monoclinic Au₄Ag₂Sn₃ in C2/m
functional: TM
cell volume per atom: 19.4 A^3/atom